Calculated properties

At the DFT-PBEsol level, FeAu$_7$ (space group I4/mmm, #139) shows a mass per unit volume of 17.99 g/cc, a ⟨d$_{NN}$⟩ of 2.853 angstrom, an a of 5.705 angstrom, a cell length c of 8.134 angstrom and an average distance from the Fe site to its 12 nearest neighbors of 2.860 angstrom.
At the LAK level, Ga2Al3BAs6 (space group Cm) (-1.2% biaxial strain in the (010) plane) shows a calculated band gap E$_g$ of 1.07 eV.
According to DFT (LDA), HfNiSi$_3$ (space group P2/m, #10) has a density of states N(E) averaged over approximately E$_F$ ± 0.2 eV of 0.184 states/eV per atom.
At the BLYP+D3(BJ) level, BaP$_2$O$_4$H$_4$ (space group Ccce, #68) (remark: doubtful: it relaxed to a cell whose proportions differ from the given one's by over 8%) shows a directional harmonic mean hole mass ⟨1/m$_h$*⟩⁻¹ of 1.364 m0.
At the DFT (LDA) level, Zn$_6$SSe$_2$Te$_3$ (space group Pmm2, #25) shows a V/N of 23.9 Å^3/atom.
At the DFT-PBEsol level, MnCoSi (space group I4mm) (on the lattice of MnCoGe) shows an elastic modulus C$_{12}$ of 60.23 GPa, an elastic modulus C$_{13}$ of 121.5 GPa, an elastic modulus C$_{33}$ of 195.6 GPa, an elastic modulus C$_{44}$ of 100.4 GPa, a maximum atom-resolved spin moment of 2.115 μ_B and a ν$_H$ of 0.277. Measurements on unstrained MnCoSi (TiNiSi type, Pnma) find an ordered moment of 2.6 μB (for Mn).
According to HISS, ScNb$_2$Al$_4$ (space group I4/mmm, #139) (on the lattice of LuNb2Al4) has a density of states N(E) averaged over approximately E$_F$ ± 0.2 eV of 0.252 states/eV per atom.
At the rMS-RPBEl level, NiAu$_3$ (space group I4/mmm, #139) (remark: doubtful: the average over energy may be far from the value at the Fermi level itself, and can even change the other way) shows a density of states N(E) averaged over approximately E$_F$ ± 0.2 eV of 0.602 states/eV per atom.
According to DFT-PBEsol, VMnIr$_2$ (space group P4/mmm, #123) (remark: doubtful) has an E$_{form}$ of -0.43 eV/atom.
At the MACE-MPA-0 (machine-learned potential) level, Sc$_3$InGaN$_5$ (space group Imm2, #44) (-4.5% biaxial strain in the (001) plane) shows a V/N of 10.7 Å^3/atom.
According to DFT (r2SCAN), CdPb$_3$SSe$_3$ (space group Immm, #71) (Imm2 order with 42% unlike pairs) has a calculated band gap E$_g$ of 0.46 eV.
At the rev-vdW-DF2 level, Co2RhAl (space group P4/mmm) shows a calculated band gap E$_g$ of 0.00 eV.